I⁻ + MoI2⁺ ion-pair channel of gas-phase MoI3 under electron impact by ωB97M-V//ωB97X-D3(BJ) (remark: not checked against measurements) -> 0 K thermochemical threshold energy 7.78 eV
clean α-Al2O3(0001) surface with an adsorbed Re_2 cluster, most stable structure located, not reacted with the substrate by HSE06+D3(BJ)//r2SCAN+rVV10 (remark: the same calculation in r2SCAN+rVV10 missed its lab check; the program warned about an electronic state; the flat form isn't level) -> energy gain per atom on clustering of isolated adatoms (positive if clustering is favorable) 1.65 eV, E_detach (one atom to an isolated adatom) 3.31 eV, average binding energy per atom of the supported cluster, free-atom reference (positive = bound) 3.22 eV
trigonal Pd2Al3 (P-3m1), V_Al defect, Al sublattice, 2d sites by PBEsol + dilute-defect thermodynamics (remark: not checked against measurements) -> E_f,eff (low T, stoichiometric composition) 2.32 eV
cubic RuTi (Pm-3m), Al in solid solution, Δμi ≤ 0 and vacancy E_f ≥ 0 as the only bounds on the rich limits, no limits from other compounds by optB86b-vdW on r2SCAN geometries (remark: the same calculation in r2SCAN missed its lab check; this route is in doubt) -> Q (V_Ru mechanism, equilibrium, Ru-rich, from the most stable site) 9.61 eV, equilibrium activation energy Q for diffusion via Ti vacancies in the Ru-rich limit, measured from its lowest-energy site 4.74 eV, equilibrium activation energy Q for diffusion via Ru vacancies in the Ti-rich limit, measured from its lowest-energy site 5.20 eV, Q (V_Ti mechanism, equilibrium, Ti-rich, from the most stable site) 6.44 eV
atomic F adsorbed on hydroxylated β-Ga2O3(010), with 5.8 terminal OH and 5.8 bridging OH per nm², 0.73/nm² coverage by RPBE-D3//r2SCAN+rVV10 (remark: not checked against measurements; a bond of the surface opens) -> adsorption energy E_ads (negative = exothermic) -2.14 eV, Ead referenced to 0.5 F2 -1.16 eV
InP(110) + 8.2 F/nm² (adsorbed on the bare surface), removal of one surface atom as InF3(g), lateral cell area of 1.47 nm² by rev-vdW-DF2//r2SCAN+rVV10 (remark: not checked against measurements; a rebuilt layer, which a real surface needn't reach; an upper bound) -> E_rem, lowest value among the sites found, any ligands sourced from the surface 3.24 eV
net ALD reaction Ta(CH3)3Cl2(g) + 3 Al(CH3)3(g) → Al3Ta(s) + 2 CH3Cl(g) + 5 C2H6(g) by ωB97M-V with measured sublimation enthalpies and rev-vdW-DF2's formation energy of the solid (remark: this method missed its lab check) -> 298 K reaction enthalpy -2.11 eV
ZnInGaO4 (R3m), Cr on Ga's site by DD-RSH-CAM -> nearest-neighbor Cr-O distance (charge state -1) 2.02 Å, off-center displacement of Cr (charge state -1) 0.01 Å
SiO2(101) (α-cristobalite, single SiOH: 4.9 nm⁻²), C atom (bonded to 3 H and C; one of 4 alike) of intact adsorbed Hf(OEt)4, adsorption density 0.61 nm⁻² by r2SCAN on r2SCAN+rVV10 geometries (remark: at best metastable, as a reacted form is lower) -> Bader effective charge of carbon in the ground state -0.05 e, Bader charge on C in the core-hole state, including the charge of the hole -1.10 e, Bader electrons gained by the adsorbate upon core-hole creation (overestimates the charge transfer) 0.05, difference between the highest and lowest initial-state C 1s shifts of like atoms 0.18 eV
isolated neutral Nb–Rh atom pair, minimum-energy electronic state among those found by scalar-relativistic r2SCAN -> energy of the HOMO with the atoms 1.3 Å apart -3.44 eV, energy of the HOMO with the atoms 1.4 Å apart -3.34 eV, energy of the HOMO with the atoms 1.5 Å apart -3.23 eV, energy of the HOMO with the atoms 1.6 Å apart -2.87 eV, energy of the HOMO with the atoms 1.8 Å apart -3.21 eV, energy of the HOMO with the atoms 2 Å apart -3.50 eV
amorphous In-Zn mixed oxide with a molar In-to-Zn ratio of 1:5, Zn atom (bonded to 4 O; 3.02 Å from the defect) at interstitial H (charge -1; as H on metal; nearest metals Zn at 1.6 Å, Zn at 1.9 Å, Zn at 2.4 Å, Zn at 2.4 Å and Zn at 2.9 Å) by r2SCAN meta-GGA (remark: such values missed their lab check; a learned potential made the glass; usually not the lowest form at this charge) -> ⁶⁷Zn quadrupole coupling C_Q (eQV_zz/h) 17.3 MHz, asymmetry parameter η of the electric field gradient tensor 0.79
bcc Mo(110) / fluorite PtAl2(110) junction, bottom-to-top order, 14:4 surface-cell match, maximum strain 2.5%, 14° twist between close-packed rows of successive crystals by r2SCAN meta-GGA (remark: an idealized interface) -> interlayer separation at the Mo/PtAl2 interface, Mo underneath 2.32 Å, minimum Mo–Al distance across the lower Mo/upper PtAl2 interface 2.54 Å, minimum Mo–Pt distance across the lower Mo/upper PtAl2 interface 2.68 Å
clean germanium-terminated silicon (001) surface, 2×1, reaction Ga (second layer) + Ge (top layer) → Ga (top layer) + Ge (second layer) (direct exchange between the top two layers; the two bonded atoms swap places directly, with no adatom or vacancy to help), 2.36 nm² slab cell by transition-state theory on r2SCAN+rVV10 (remark: not checked against measurements) -> log10 k (s⁻¹) for barrier crossing starting from an intermediate, 400 °C 5.6, log10 k (s⁻¹) for barrier crossing starting from an intermediate, 600 °C 7.4, log10 k (s⁻¹) for barrier crossing starting from an intermediate, 800 °C 8.5, log10 k (s⁻¹) for barrier crossing starting from an intermediate, 1000 °C 9.3
amorphous In-Ga-Zn-O (In:Ga:Zn = 4:1:1), O atom (bonded to 4 In; to 3 In without the defect; 3.63 Å from the defect) at interstitial H (charge -1; as a hydroxyl; nearest metals In at 2.4 Å, Zn at 2.6 Å, In at 2.8 Å, In at 2.8 Å and In at 3.1 Å) by HSE06 on r2SCAN geometries (remark: such values missed their lab check; a learned potential made the glass; metals trap two of the electrons, and in HSE06 such forms are almost never as stable as charge +1; includes a lasting rearrangement of the glass) -> nuclear quadrupole coupling constant C_Q of ¹⁷O 1.83 MHz
Cl_O in amorphous In-Zn oxide (In:Zn = 5:1), O site originally coordinated by three In atoms at 2.04, 2.11 and 2.15 Å by HSE06 (relaxed in HSE06) (remark: a learned potential made the glass; not checked against measurements; one site in one model; includes a lasting rearrangement of the glass) -> charge-state transition level (-/+) under the CBM -1.51 eV
second transition state in the aqueous cleavage of the Ga-O bond of [Ga(OH)3-OSi(OH)3]⁻ (a cluster model of a silicate of Ga) by H2O2 (keeping its O-O bond), 3 further explicit waters, etchant at 1 mol/L, a path on which the metal first binds the new group; at this point: 2 H transfers by ωB97M-V/SMD//B3LYP-D4 -> WBI of the Ga–O bond to the leaving group 0.38, IAO charge on the central Ga atom 1.30 e, charge of the departing O atom in the intrinsic atomic orbital basis -0.95 e
Zr4NiP (P4/mcc), r2SCAN structure by PBEsol + Boltzmann transport with a constant mean free path (remark: the same calculation in r2SCAN missed its lab check) -> initial slope dρ_H/dB of the ordinary Hall resistivity for B ∥ a at 295 K (negative if electron-like) 4.54 ×10⁻¹⁰ m³/C, ordinary Hall coefficient R0 in the low-field limit (T = 295 K, H ∥ c, negative for electrons) -3.05 ×10⁻¹⁰ m³/C, direction-averaged ordinary low-field Hall coefficient RH at 295 K (negative for electrons) 2.01 ×10⁻¹⁰ m³/C
single Ru adatom at an A step (square microfacet) of Ru(0001) whose edge carries Zn in every third site by transition-state theory on RPBE with PBEsol's prefactor (remark: the same calculation in r2SCAN+rVV10 missed its lab check on barriers; the adatom is metastable, as it's lower once it enters or rearranges the surface; the added element's arrangement is assumed) -> hopping rate per path for step descent at 25 °C 0.00040 s⁻¹, hopping rate per path for step descent at 100 °C 0.59 s⁻¹, hopping rate per path for step descent at 250 °C 2500 s⁻¹, hopping rate per path for step descent at 400 °C 250000 s⁻¹
Gd-substituted wurtzite Ga0.75Sc0.25N (12.5% cation-site substitution), unstressed, one Ga30Sc12Gd6N48 SQS, +P to −P along the lowest unconstrained path located, 48 f.u. switched by HSE06 on r2SCAN+rVV10 geometries (remark: 4f levels left out) -> calculated band gap (at the transition state) 3.03 eV
c-boron arsenide, H_As defect by HSE06 hybrid DFT -> 0–0 transition energy for hole capture starting from charge state -1 1.03 eV, reorganization energy for hole capture by the q = -1 defect 0.10 eV, mean phonon energy of the q → q + 1 hole-capture transition with q = -1 65 meV, lower limit of the Huang-Rhys parameter for hole capture at q = -1 1.5, classical NMP hole-capture barrier (initial charge state -1) 2.15 eV, PL peak position for radiative hole capture by the -1 charge state 0.93 eV
an isolated pair of neutral I and Ba atoms, lowest electronic state found, head-on collision, by centre-of-mass energy by scalar-relativistic Hartree-Fock (remark: not checked against measurements) -> closest-approach distance at 1 eV 2.389 Å, closest-approach distance at 3 eV 2.280 Å, closest-approach distance at 10 eV 2.052 Å, closest-approach distance at 30 eV 1.754 Å, closest-approach distance at 100 eV 1.369 Å, closest-approach distance at 300 eV 1.046 Å
PhSH adsorbed on bare Co(0001), coverage 1.19 per nm², reacted: split into C6H5S (on Co) and H (on Co), 1 S-H bond opened by rev-vdW-DF2 (remark: the same calculation in r2SCAN+rVV10 missed its lab check; other products may be lower) -> E_ads for reactive adsorption from the gas phase (negative if exothermic) -3.46 eV
cubic gallium arsenide, Ti_Ga defect, charge +1, atom: As with 1 Ti at 2.47 Å and 3 Ga at 2.49 Å, 2.5 Å from the defect by PBEsol ΔSCF on r2SCAN geometries (remark: such values missed their lab check; one k-point can split like atoms by about 0.3 eV) -> As 3d core-level binding energy shift from the defect-free crystal 0.09 eV
interstitial O in amorphous In-Ga oxide (In:Ga = 2:1), mean over sites by HSE06 (relaxed in HSE06) (remark: a learned potential made the glass; not checked against measurements, and a related check on crystals missed; the RPA puts such levels lower in energy) -> charge-state transition level (2-/0) under the CBM 0.80 eV
monoclinic Al7BN8 (Cm), P_i defect, alloy with ordered site occupancies by r2SCAN with HSE06 band edges (remark: a lower state may be missing) -> no-phonon line energy for electron trapping by the defect in charge state +2 2.78 eV, relaxation energy for electron capture in charge state +2 2.69 eV
GaAs (F-43m) with a substitutional carbon concentration of 1.4×10²¹ cm⁻³ (6.25% of the gallium sublattice), neutral dopants in a periodic supercell, undoped r2SCAN lattice parameters, without SOC by LAK on r2SCAN geometries (remark: not checked against measurements; its carriers are neither clearly free nor bound; the conduction band edge is ill-defined) -> doping-induced shift of the lowest majority-spin CBM sublevel -0.943 eV, spectral weight of the lowest level arising from conduction-band-edge splitting in the majority-spin channel 52 %, energy shift upon doping of the second-lowest majority-spin level of the split conduction band minimum 0.614 eV, spectral weight of the second-lowest level into which the conduction band edge splits (majority spin) 40 %
amorphous In-Ga-Zn-O (In:Ga:Zn = 2:1:2), O atom (bonded to 1 In, 1 Ga and 1 Zn; 3.37 Å from the defect) at an O vacancy (charge 0; the missing O was bonded to 3 In and 1 Ga; nearest metals Ga at 1.6 Å, In at 1.9 Å, In at 2.4 Å, In at 2.4 Å and Ga at 3.5 Å) by LAK on r2SCAN geometries (remark: such values missed their lab check; a learned potential made the glass) -> nuclear quadrupole coupling constant C_Q of ¹⁷O 3.98 MHz
ZrO2:Y (Pca2₁, 6.25% cation-site substitution, 1.56% of O sites vacant for charge balance), one Zr30Y2O63 quasi-random supercell as a single-domain (111) film, equibiaxial strain of 0%, Voigt axes set with 1 on the long axis and 3 on the polarization vector counted from the fluorite structure by DFT-LDA (remark: not checked against measurements) -> piezoelectric charge constant d33,f of a clamped film, perpendicular to the film plane -1.18 pm/V
orthorhombic HfCoP (Pnma), r2SCAN-relaxed structure, b < a < c by DFT (PBEsol) -> Sharvin conductance per unit area through the (111) plane 0.0595 ×10¹⁵ S/m²
amorphous In2O3, O atom (bonded to 3 In; 1.66 Å from the defect) at interstitial H (charge -1; as a hydroxyl; nearest metals In at 2.6 Å, In at 2.7 Å, In at 2.8 Å, In at 2.9 Å and In at 2.9 Å) by r2SCAN meta-GGA (remark: not checked against measurements; a learned potential made the glass; it may ionize in a larger cell; metals trap two of the electrons, and in HSE06 such forms are almost never as stable as charge +1; includes a lasting rearrangement of the glass; without the cell's charged background, about 0.2 eV higher per unit of positive charge; with the core hole its sign may differ) -> O 1s binding energy shift in the initial-state approximation, relative to the O mean in the pristine film 0.22 eV, initial-state ΔBE(O 1s) vs. the same atom without the defect 0.53 eV
an O vacancy with added H near the interface of amorphous HfO2 on amorphous In3GaZn2O8, 5.1 Å into the amorphous HfO2 from interface 1 by HSE06 hybrid DFT (remark: one site in one model; the defect moves or rebonds away from this site; a lower structure may be missing; the passivant doesn't stay bonded at the defect; not checked against measurements) -> Eb (positive if bound) vs. interstitial H 5.6 Å into amorphous HfO2, EF at the valence band maximum of amorphous In3GaZn2O8 0.13 eV, binding energy (positive if bound) relative to interstitial H 5.6 Å into the amorphous HfO2, Fermi level at mid-gap of amorphous In3GaZn2O8 0.13 eV, EB, positive when bound, relative to interstitial H 5.6 Å deep in amorphous HfO2, EF = E_CBM of amorphous In3GaZn2O8 0.13 eV
gas-phase dissociative ionization e⁻ + Nb(vinyl)F4 → NbF4⁺ + C2H3 + 2 e⁻ by r2SCAN-D4//ωB97X-D3(BJ) (remark: not checked against measurements) -> 0 K thermochemical threshold energy 10.71 eV